Formula	Symmetry	System	Theory	Remark	Result
gahnite (ZnAl$_2$O$_4$)	-	+2.4% (111) biaxial strain	PBEsol	-	calculated band gap 3.46 eV
Y-Pt-Zn-Ga compound Y$_2$Pt$_4$ZnGa$_3$	P$\bar{4}$m2	-	r2SCAN+rVV10	-	calculated band gap 0.00 eV
titanium niobium molybdenum sulfide (TiNb$_2$MoS$_8$)	Imm2	-	r2SCAN+D3(BJ)	-	calculated band gap 0.00 eV
Fe-Co compound Fe$_3$Co	Immm	+4.5% (010) biaxial strain	r2SCAN	doubtful	energy relative to the unstrained cell 43.18 meV/atom
RbAuTeSe$_2$	C2/c	-	HSE12	-	volume 34.8 Å³ per atom
Ag4Zn5Al	P4/mmm	-	MACE-MPA-0 (machine-learned potential)	-	lowest optical phonon at the zone centre (negative if imaginary) 27.78 cm⁻¹
Mg-Ir-Rh-Al compound MgIrRhAl	F$\bar{4}$3m	+3% biaxial (001) strain at constant perpendicular cell length	SOGGA	-	density of states within about 0.2 eV of the Fermi level 0.292 states/eV per atom; mean Fermi velocity 8.607 10⁵ m/s; energy relative to the unstrained cell 31.48 meV/atom; mean in-plane stress, positive in tension 11.60 GPa
Cs$_5$AgO$_2$Te	P4/mmm	-	TPSS	-	formation energy -0.98 eV per atom
TaBAsO	P4/nmm	-	MACE-MPA-0 (machine-learned potential)	doubtful: it relaxed to a cell whose proportions differ from the given one's by over 8%	volume 13.3 Å³ per atom
barium chromium fluoride (BaCrF$_6$)	Fm$\bar{3}$m	up-up-down spin configuration	r2SCAN	doubtful: the cells may be in different spin or electronic states, so their differences needn't come from the stated change	density of states within about 0.4 eV of the Fermi level 0.472 states/eV per atom; spin polarisation near the Fermi level 26.07 %; largest spin moment on one atom 1.685 μB; energy relative to the parallel start -22.42 meV per Cr atom
YLuCd2P2O2	P2/m	-	PBEsol	-	calculated band gap 0.59 eV
CSe$_2$	P4$_2$/mnm	at a pressure of 3 GPa	LDA	-	calculated band gap 0.95 eV